r2SCAN run on Au3Mn2 (Fmmm), V_{Mn}⁰, 30-atom cell, Mn-rich (remark: doubtful: it includes the strain energy of another functional's geometry) finished: E_f = 0.99 eV
SCAN+rVV10 run on Ga3Pt4Ba2Sb (C222), La_{Ba}, 1 in 6 (remark: doubtful: it includes the strain energy of another functional's geometry) finished: energy of substitution = -0.99 eV
PBEsol run on ZnPt2Rh, thin (100)-oriented layer, about 8 Å thick ({110} on the underlying tetragonal axes), with Ir for the outermost Pt finished: work function φ = 5.29 eV
r2SCAN run on famatinite-type Cu3SbSe4, Pd_{Sb}, 1 in 4 finished: average DOS within approximately ±0.4 eV of the Fermi level = 0.416 states/eV per atom